When Ba2AgSbO5 [Cmcm] is calculated with r2SCAN, the net moment is 0.00 μB per atom. When LuMnAsTe [P4/nmm] is calculated with r2SCAN+rVV10, the largest atomic moment is 3.96 μB, the magnetisation is 0.00 T, the size of the spin polarisation at Fermi level is 0.00 % and the lead of parallel spins over the best other order is -342 meV per magnetic atom. We ran r2SCAN on the barium hafnium selenide Ba3HfSe5 [P-1] and found that its net moment is 0.00 μB per atom. We ran r2SCAN on the bismuth technetium oxide Bi2Tc2O7 [Ima2] and found that its energy of formation is -1.50 eV per atom. We ran r2SCAN on the lanthanum hafnium oxide LaHfO [P3] and found that its density is 9.57 g/cm³, its cohesive energy is 6.36 eV/atom and its states at Fermi level is 0.529 per eV per atom. When the magnesium molybdenum oxide MgMo3O6 [Cm] is calculated with r2SCAN, the bulk modulus is 112 GPa. We ran r2SCAN+rVV10 on SiTe2Se2 [R-3m] and found that its energy of formation is -0.14 eV per atom. We ran r2SCAN+U on W2O5 (ditungsten pentoxide) [P2/m] and found that its shear modulus is 81 GPa and its Young's modulus is 215 GPa. We ran r2SCAN+U+rVV10 on TiO(SO3) [P2_1/c] and found that its energy of formation is -2.17 eV per atom. When AcBN2 [P-1] is calculated with r2SCAN+rVV10, the net moment is 0.00 μB per atom. When the palladium indium silicide Pd3InSi4 [Cm] is calculated with r2SCAN, the density is 6.60 g/cm³, the energy above competing phases is 73 meV/atom, the cohesive energy is 4.52 eV/atom and the states at Fermi level is 0.24 per eV per atom. When the scandium bismuth arsenide ScBi3As4 [C2] is calculated with r2SCAN+rVV10, the energy of formation is -0.37 eV per atom.